Simulation summary

one HF molecule on free-standing monolayer 1H-MoS2 with one Mo vacancy / HSE06-D3(BJ) on r2SCAN+rVV10 geometries (remark: r2SCAN+rVV10 missed its lab check on the few such cases measured) / adsorption energy at the physisorption minimum (negative for binding): -0.289 eV